{"formula": "gas-phase dissociative ionization e⁻ + MoO2(OEt) → MoO(OEt) + O⁺ + 2 e⁻", "xc": "ωB97M-V//ωB97X-D3(BJ)", "remark": "not checked against measurements", "thermodynamic threshold (T = 0 K) [eV]": 19.98}